Simulation summary

S2 Sc1 Tl1 (P6_3/mmc, No. 194) | r2SCAN meta-GGA (remark: doubtful) | conduction-band effective mass 1.28 m₀
Ga1 N3 Sc1 Y1 (P3m1, No. 156) | r2SCAN meta-GGA | conduction-band effective mass 0.38 m₀
ordered W0.75Mo0.25O3 (Cm, No. 8), uniaxial [100] strain of +2.4%, laterally clamped | GGA-PBEsol (remark: doubtful) | conduction-band effective mass 0.43 m₀
O6 Pb1 Sr1 Ti2 (Pmm2, No. 25) | GGA-PBE (remark: doubtful) | conduction-band effective mass 0.93 m₀
ordered WSe1.75Te0.25 (Cm, No. 8), +0.8% [010] uniaxial strain | PBE+D3(BJ) (remark: doubtful) | conduction-band effective mass 0.48 m₀
C2 Ge1 O6 (C222, No. 21) | DFT-LDA | conduction-band effective mass 0.77 m₀
Li6S2HI (C2), +1.5% biaxial strain in the (001) plane | PBEsol+D3 | conduction-band effective mass 0.43 m₀
Cd4SSeTe2 (Pm), at 1.5 GPa | GGA-PBE | conduction-band effective mass 0.06 m₀
PbAl2HfO6 (P4/mmm) | LDA (VWN) | conduction-band effective mass 0.49 m₀
Pb6HgZnSe8 (P2/m) | GGA-PBE | conduction-band effective mass 0.18 m₀
AgLiTa2O6 (R3), on the lattice of NaLiTa2O6 | GGA-PBE | conduction-band effective mass 0.98 m₀
PtS2 (platinum disulfide), 2D sheet, biaxial strain ε_∥ = +4% | GGA-PBE | conduction-band effective mass 0.43 m₀
Bi1 Ca2 O6 Ta1 (Pmm2, No. 25) | GGA-PBE | conduction-band effective mass 2.01 m₀
ordered Ge0.25Si0.75O2 (C2, No. 5) | PBEsol+D3 | conduction-band effective mass 0.68 m₀
Ta3N5 (Cmcm) | revPBE | conduction-band effective mass 0.42 m₀
Sr2MgPb2O7 (P-421m) | LAK | conduction-band effective mass 0.41 m₀
Bi1 Li1 O12 V4 (P-1, No. 2) | r2SCAN meta-GGA (remark: doubtful) | conduction-band effective mass 2.46 m₀
Ca2 Cl7 Na3 (I4/mmm, No. 139) | mBJ | conduction-band effective mass 1.02 m₀
O6 Si2 Sn1 (C2, No. 5), -1.6% equibiaxial strain in (001) | revTPSS | conduction-band effective mass 0.57 m₀
Ca2 I1 P1 (R-3m, No. 166), +1.2% [11-20] uniaxial strain | PBE+D3(BJ) (remark: doubtful) | conduction-band effective mass 0.43 m₀
Ag1 Li7 O4 (Cm, No. 8) | GGA-PBEsol | conduction-band effective mass 0.64 m₀
W3MoSe8 (P-6m2), +2% uniaxial strain along [11-20] | r2SCAN+rVV10 (remark: doubtful) | conduction-band effective mass 0.59 m₀
ordered Mg0.5Zn0.5SiAs2 (I-4, No. 82), -3.6% [110] uniaxial strain | r2SCAN meta-GGA (remark: doubtful) | conduction-band effective mass 0.25 m₀
Ba2 O6 Sn1 Zr1 (P4/mmm, No. 123) | AM05 | conduction-band effective mass 0.38 m₀
Cu1 Mn1 Rb1 S2 (I-4m2, No. 119) | vdW-DF-cx | conduction-band effective mass 0.92 m₀
ordered PbZr0.5Ti0.5O3 (Pmm2, No. 25), +2% [001] uniaxial strain | GGA-PBE (remark: doubtful) | conduction-band effective mass 1.19 m₀
Sc5InN6 (Cmmm) | GGA-PBE | conduction-band effective mass 0.27 m₀
CO2 (carbon dioxide) (P6_222, No. 180) | GGA-PBEsol | conduction-band effective mass 1.18 m₀
BaPbZr2O6 (Pmm2) | GGA-PBEsol | conduction-band effective mass 0.68 m₀
Hf1 O6 Si2 (C222, No. 21) | GLLB-SC | conduction-band effective mass 0.61 m₀
Al2 N6 Sc3 Y1 (Pmm2, No. 25) | mBJ (remark: doubtful) | conduction-band effective mass 0.43 m₀
La1 Lu2 O6 Y1 (Pm, No. 6), +2% [100] uniaxial strain | revTPSS | conduction-band effective mass 0.52 m₀